DFT results

| formula | space group | theory | result |
|---|---|---|---|
| tetragonal ScCoSn4 | I4/mcm | DFT-r2SCAN | main component V_zz of the EFG tensor at Sc -3.21 ×10²¹ V/m²; scandium electric field gradient (EFG) asymmetry parameter 0.00; unsigned quadrupole coupling constant (QCC) of Sc 17.1 MHz; position of the highest-frequency peak in the scandium NQR spectrum 3.66 MHz; main component V_zz of the EFG tensor at Co -2.63 ×10²¹ V/m²; cobalt electric field gradient (EFG) asymmetry parameter 0.00 |
| monoclinic Sr6Sb2AsSe | P21/c | r²SCAN+rVV10 | main component V_zz of the EFG tensor at Sb -6.87 ×10²¹ V/m²; antimony electric field gradient (EFG) asymmetry parameter 0.78; unsigned quadrupole coupling constant (QCC) of Sb 90.3 MHz; position of the highest-frequency peak in the antimony NQR spectrum 24.8 MHz; main component V_zz of the EFG tensor at As -5.62 ×10²¹ V/m²; arsenic electric field gradient (EFG) asymmetry parameter 0.98 |
| monoclinic AcGaZrO5 | C2/c | DFT-r2SCAN | main component V_zz of the EFG tensor at Ga 3.12 ×10²¹ V/m²; gallium electric field gradient (EFG) asymmetry parameter 0.23; unsigned quadrupole coupling constant (QCC) of Ga 12.9 MHz; position of the highest-frequency peak in the gallium NQR spectrum 6.50 MHz; main component V_zz of the EFG tensor at Ac 59.8 ×10²¹ V/m²; actinium electric field gradient (EFG) asymmetry parameter 0.23 |
| tetragonal Fr4OsO4 | I4/m | r²SCAN+rVV10 | main component V_zz of the EFG tensor at Fr 24.0 ×10²¹ V/m²; francium electric field gradient (EFG) asymmetry parameter 0.27; main component V_zz of the EFG tensor at O 1.94 ×10²¹ V/m²; oxygen electric field gradient (EFG) asymmetry parameter 0.93; unsigned quadrupole coupling constant (QCC) of O 1.20 MHz; position of the highest-frequency peak in the oxygen NQR spectrum 0.321 MHz |
| trigonal BiZrIrO6 | P-31c | DFT-r2SCAN | main component V_zz of the EFG tensor at Bi -8.01 ×10²¹ V/m²; bismuth electric field gradient (EFG) asymmetry parameter 0.00; unsigned quadrupole coupling constant (QCC) of Bi 81.7 MHz; position of the highest-frequency peak in the bismuth NQR spectrum 13.6 MHz; main component V_zz of the EFG tensor at Zr 5.13 ×10²¹ V/m²; zirconium electric field gradient (EFG) asymmetry parameter 0.00 |
| monoclinic TiPd8Sn2 | C2/m | DFT-r2SCAN | main component V_zz of the EFG tensor at Ti -1.83 ×10²¹ V/m²; titanium electric field gradient (EFG) asymmetry parameter 0.35; unsigned quadrupole coupling constant (QCC) of Ti 10.9 MHz; position of the highest-frequency peak in the titanium NQR spectrum 2.31 MHz; main component V_zz of the EFG tensor at Sn 9.59 ×10²¹ V/m²; tin electric field gradient (EFG) asymmetry parameter 0.81 |
| tetragonal Ca2Ni3RhP4 | P-4m2 | DFT-r2SCAN | main component V_zz of the EFG tensor at Ca -0.25 ×10²¹ V/m²; calcium electric field gradient (EFG) asymmetry parameter 0.43; unsigned quadrupole coupling constant (QCC) of Ca 0.245 MHz; position of the highest-frequency peak in the calcium NQR spectrum 0.052 MHz; main component V_zz of the EFG tensor at Rh -3.74 ×10²¹ V/m²; rhodium electric field gradient (EFG) asymmetry parameter 0.00 |
| TaV2Al4 | I4/mmm | DFT-r2SCAN | main component V_zz of the EFG tensor at Ta 8.39 ×10²¹ V/m²; tantalum electric field gradient (EFG) asymmetry parameter 0.00; unsigned quadrupole coupling constant (QCC) of Ta 643 MHz; position of the highest-frequency peak in the tantalum NQR spectrum 138 MHz; main component V_zz of the EFG tensor at V -5.31 ×10²¹ V/m²; vanadium electric field gradient (EFG) asymmetry parameter 0.00 |
| hexagonal MoO3 | P63 | DFT-r2SCAN | main component V_zz of the EFG tensor at Mo -0.24 ×10²¹ V/m²; molybdenum electric field gradient (EFG) asymmetry parameter 0.00; unsigned quadrupole coupling constant (QCC) of Mo 0.127 MHz; position of the highest-frequency peak in the molybdenum NQR spectrum 0.038 MHz; main component V_zz of the EFG tensor at O 3.03 ×10²¹ V/m²; oxygen electric field gradient (EFG) asymmetry parameter 0.29 |
| Cm2SiI2 | P-3m1 | r²SCAN+rVV10 | main component V_zz of the EFG tensor at Si -0.48 ×10²¹ V/m²; silicon electric field gradient (EFG) asymmetry parameter 0.00; main component V_zz of the EFG tensor at I 1.26 ×10²¹ V/m²; iodine electric field gradient (EFG) asymmetry parameter 0.00; unsigned quadrupole coupling constant (QCC) of I 21.0 MHz; position of the highest-frequency peak in the iodine NQR spectrum 6.31 MHz |
| tetragonal La6Ir4Pd | I-42m | DFT-r2SCAN | main component V_zz of the EFG tensor at Pd -16.4 ×10²¹ V/m²; palladium electric field gradient (EFG) asymmetry parameter 0.00; unsigned quadrupole coupling constant (QCC) of Pd 261 MHz; position of the highest-frequency peak in the palladium NQR spectrum 78.4 MHz |
| tetragonal Mg2Rh5AgB2 | P4/mbm | DFT-r2SCAN | main component V_zz of the EFG tensor at Mg -0.31 ×10²¹ V/m²; magnesium electric field gradient (EFG) asymmetry parameter 0.86; unsigned quadrupole coupling constant (QCC) of Mg 1.50 MHz; position of the highest-frequency peak in the magnesium NQR spectrum 0.405 MHz; main component V_zz of the EFG tensor at Ag -3.29 ×10²¹ V/m²; silver electric field gradient (EFG) asymmetry parameter 0.00 |